Computed values

O_i near the a-Al2O3/a-SiO2 interface, 5.6 Å into the amorphous SiO2 from interface 1, bonded to 1 O + 1 Si at charge +1, bonded to 2 Si at charge -2, Fermi level at the VBM of amorphous Al2O3, against O2 molecules
functional: HISS
remark: one site in one model; not converged with the cell's size; not checked against measurements
formation energy, charge state +1: -0.30 eV
formation energy, charge state 0: 0.39 eV
formation energy, charge state -1: 4.77 eV

Si2N2O [Cmc21], cleavage on the (100) plane, sinoite structure, axes c < b < a, a cut that shares one atomic plane's atoms between the two sides, with O outermost on both sides
functional: r2SCAN
remark: this cut was chosen for its relaxed work, and a flat one may break fewer bonds
broken-bond density: 7.5 per nm²

MgO [Fm-3m], H on O's site, charge +1
functional: PBEsol (partly with r2SCAN force constants) + T-matrix
remark: not checked against measurements; the defect's scattering is probably a little low; a charged defect's resonance can depend on the cell's size
lowest resonance frequency in phonon scattering from the phase shifts, including broad resonances: 11 THz

SiGe (F-43m) with 6.25% of the Si atoms replaced by Be (1.5×10²¹ cm⁻³), ordered alloy, periodic array of neutral dopants, at the undoped r2SCAN lattice
functional: r2SCAN
remark: the same calculation in HSE06 missed its lab check
change in conductivity effective mass on including SOC (pristine host, rigid-band model, same hole density): 3 %

a-InGaO (In:Ga = 3:1), O atom (neighbours Ga at 1.85 Å (which has 4 O), In at 2.12 Å (5 O), In at 2.14 Å (7 O)), defect-free, quenched sample 5, 1 eV broadening, energy scale calibrated to ZnO's measured peak
functional: r2SCAN with half a core hole
remark: not checked against measurements; a learned potential made the glass
absolute height of the 1st of 3 peaks in the oxygen K-edge absorption spectrum: 1.04 Mb
cross section at the 2nd of 3 maxima in the O K-edge NEXAFS: 0.85 Mb
peak absorption cross section σ_peak at the oxygen K edge (3rd peak out of 3): 0.80 Mb

the reaction Ru(Me-amd)2(CO)2* → Ru(Me-amd)(CO)2* + Me-amd* on Ru(10-15) precovered with 11.8 H per nm², 1.69 nm² cell, Me-amd: N,N'-dimethylacetamidinate
functional: r2SCAN+rVV10//rev-vdW-DF2
remark: the same calculation in rev-vdW-DF2 missed its lab check on clean surfaces' barriers; the barrier may be far too high, as the path may not begin at the reactant's lowest pose; the saddle has no imaginary mode on a rigid slab; any barrier to entering the layer is left out
TS energy vs. gas-phase reactant: -4.45 eV

formation of MoN(PF3)* and PF3* from MoN(PF3)2* on the Mo/N-terminated (001) facet of β-phase Mo2N
functional: optB88-vdW//rev-vdW-DF2
remark: the same calculation in rev-vdW-DF2 missed its lab check; the barrier may be too low, as DFT didn't follow the whole path; an earlier saddle may be higher
forward activation barrier from the adsorbed reactant: 0.82 eV

gas-phase ion-pair formation e⁻ + Sn(NMe2)4 → Sn(NMe2)3⁻ + NMe2⁺ (rearranged) + e⁻
functional: PBE0-D3(BJ)//ωB97X-D3(BJ)
remark: not checked against measurements
reaction threshold energy from thermochemistry at 0 K: 5.94 eV

the aqueous cleavage of the B-N bond of B(NH2)2-NHB(NH2)2 (a cluster model of boron nitride) by water (helped by H3PO4), 3 further explicit waters, etchant at 1 mol/L, associative path
functional: ωB97M-V/C-PCM//B3LYP-D4
remark: this method missed its lab check; the change with temperature is unreliable; probably overstates the barrier, as another protonated group would leave first
log₁₀(k_TST/s⁻¹) per bond (80 °C, [etchant] = 1 M): 3.6
log₁₀(k_TST/s⁻¹) per bond (160 °C, [etchant] = 1 M): 3.7

Zn2SnO4 (P4122) doped with Si on 6.25% of the Sn sites (7.7×10²⁰ cm⁻³), periodic array of neutral dopants, at the undoped r2SCAN lattice, no spin-orbit coupling
functional: LAK on r2SCAN geometries
remark: not checked against measurements
VBM energy of the doped crystal relative to the pristine VBM, after alignment at the host cores: 0.016 eV
Bloch spectral weight of the VB edge: 98 %
Si contribution to the valence band maximum: 0.0 %
shift of the conduction band minimum on doping, referenced to the host atomic cores: 0.006 eV
spectral weight retained by the conduction band edge: 100 %
Si character of the CBM: 0.7 %

C_O defect near the interface between amorphous Al2O3 and the amorphous InGaZn4O7 beneath it, 0.3 Å into the amorphous Al2O3 from interface 1
functional: r2SCAN
remark: one site in one model; one charge is only metastable; the same calculation in HSE06 missed its lab check
(0/-1) charge transition level above the VBM of amorphous InGaZn4O7: 1.91 eV

amorphous oxide with a metal composition of In:Ga:Zn = 2:1:2, Zn atom (bonded to 4 O; 3.64 Å from the defect) at an O vacancy with one H 2.1 Å away (charge -1; as H on metal; the missing O was bonded to 3 In and 1 Zn; the metals nearest to the vacant site are Zn at 1.7 Å, In at 1.7 Å, In at 2.1 Å, In at 2.6 Å and Zn at 3.6 Å)
functional: LAK on r2SCAN geometries
remark: such values missed their lab check; a learned potential made the glass; it may ionize in a larger cell; metals trap two of the electrons, and in HSE06 such forms are almost never as stable as charge +1
⁶⁷Zn C_Q: 18.6 MHz